Computed values

monoclinic YScSi<sub>2</sub>O<sub>7</sub> (#5), (001) biaxial strain, ε<sub>∥</sub> = +3.6%, ε<sub>⊥</sub> = 0 by r2SCAN -> hole conductivity effective mass (directional harmonic mean) 2.212 m_0, strain energy per atom 33.21 meV atom⁻¹, ⟨σ<sub>∥</sub>⟩ (tension positive) 11.33 GPa
tetragonal MgLa<sub>2</sub>O<sub>4</sub> (#139), (001) biaxial strain, ε<sub>∥</sub> = +1.6%, ε<sub>⊥</sub> = 0 by LAK (remark: doubtful) -> hole conductivity effective mass (directional harmonic mean) 2.032 m_0
InGaS2 (P-6m2) by rSCAN -> hole conductivity effective mass (directional harmonic mean) 0.416 m_0
GeSi5N8 (Pm) by PBEsol -> hole conductivity effective mass (directional harmonic mean) 1.064 m_0
orthorhombic CSi<sub>2</sub>O<sub>6</sub> (#21) by PW91 (remark: doubtful) -> hole conductivity effective mass (directional harmonic mean) 2.463 m_0
monoclinic ordered Sn<sub>0.25</sub>Si<sub>0.75</sub>O<sub>2</sub> (#12), (010) biaxial strain, ε<sub>∥</sub> = -3%, ε<sub>⊥</sub> = 0 by r2SCAN -> hole conductivity effective mass (directional harmonic mean) 1.257 m_0, ⟨σ<sub>∥</sub>⟩ (tension positive) -21.73 GPa
monoclinic Mg<sub>5</sub>CdO<sub>6</sub> (#10), lattice parameters set to Mg<sub>5</sub>ZnO<sub>6</sub> values by PBE -> hole conductivity effective mass (directional harmonic mean) 1.108 m_0
orthorhombic KYHf<sub>2</sub>S<sub>6</sub> (#38) by WC -> hole conductivity effective mass (directional harmonic mean) 0.809 m_0
BaSrTi2O6 (P4/mmm), +3% uniaxial strain along [001] by PBEsol (remark: doubtful) -> hole conductivity effective mass (directional harmonic mean) 1.134 m_0
hexagonal SiO<sub>2</sub> (#180), -0.8% (10-10) biaxial strain by PBE (remark: doubtful) -> hole conductivity effective mass (directional harmonic mean) 2.529 m_0
GeSi3O8 (C2/m), +1% biaxial strain in the (100) plane, other dimensions held by revPBE+D3(BJ) -> hole conductivity effective mass (directional harmonic mean) 1.269 m_0
cubic Cs<sub>2</sub>AgBiBr<sub>6</sub> (#225), -2.25% strain along the [111] axis, no transverse cell relaxation by PBEsol -> hole conductivity effective mass (directional harmonic mean) 0.332 m_0, strain energy per atom 2.213 meV atom⁻¹, uniaxial stress (tension positive) -0.869 GPa
monoclinic Sn<sub>2</sub>SiS<sub>4</sub> (#14) by LDA -> hole conductivity effective mass (directional harmonic mean) 1.319 m_0
Cu2GaScSe4 (I-4) by PBE -> hole conductivity effective mass (directional harmonic mean) 0.764 m_0
tetragonal ordered Sc<sub>0.5</sub>In<sub>0.5</sub>N (#123) by PBE (remark: doubtful) -> hole conductivity effective mass (directional harmonic mean) 0.525 m_0
tetragonal Ga<sub>2</sub>AlSbAs<sub>2</sub> (#119) by LDA -> hole conductivity effective mass (directional harmonic mean) 0.079 m_0